Computed values

Crystal & Space group & Method & Remark & Mixing energy relative to NbPt2Se3Te3 and NbPt2S3Te3 in the Cm structure [meV per atom] \\
\hline
NbPt2Se2STe3 & Cm & HSE06 & doubtful: it includes the strain energy of another functional's geometry & -18.82 \\